| Compound | Case | Theory | Remark | Energy of the +1/0 transition level relative to the valence-band edge of InP [eV] |
|---|---|---|---|---|
| P_In point defect close to the Al<sub>2</sub>O<sub>3</sub>/InP(001) interface, In-terminated on the InP side | interface 1 (Al<sub>2</sub>O<sub>3</sub> on the upper cation-terminated (001) face of InP), 3.0 Å into InP, bonded to 4 P | TASK | one site in one model; a metastable level in HSE06; includes a wider rearrangement of the stack; not converged with the cell's size; the same calculation in HSE06 missed its lab check | 0.32 |